Calculated properties

PET-MAD-S 1.6 (machine-learned potential) predicts that Co3CuSe4S4 (C2/m) (sheared by +4.5% between the [010] and [100] axes) has a strain energy per atom of 2.749 meV/atom and a shear stress τ of 1.121 GPa.

vdW-DF-cx predicts that Hf2NiCu3AlGa (P3m1) (biaxially strained by +2.25% in the (0001) plane) has a calculated bandgap energy of 0.00 eV.

r²SCAN gives Y4BiSb3 (Cmmm) a unit cell dimension a of 8.827 Å, a unit cell dimension b of 12.48 Å, a c of 4.408 Å, a density of 6.359 g/cc, an average nearest-neighbor distance of 3.109 Å and a smallest first-neighbour distance of antimony of 3.099 Å.

PBEsol predicts that Pb2Cd2S3Te (Amm2) has a mean atomic volume of 29.7 Å³/atom.